First-principles data

compound	space group	case	functional	result
TiZrHfBa<sub>3</sub>O<sub>9</sub>	P3m1, trigonal	-	r²SCAN+D3(BJ)-ATM	mean high-frequency relative permittivity 4.847; long-wavelength index of refraction (isotropic average) 2.201; signed birefringence (n<sub>ε</sub> − n<sub>ω</sub>) -0.003
YLaRbKTe<sub>4</sub>	P2/m, monoclinic	ε<sub>biax</sub> = +0.8% in the (001) plane	DFT-HSE06	unit-cell edge length a 8.050 Å; unit cell dimension b 4.647 Å; cell parameter along the c axis 8.761 Å; ρ 4.593 g/cm^3; mean nearest-neighbour distance 3.272 Å; minimum first-shell distance around La 3.223 Å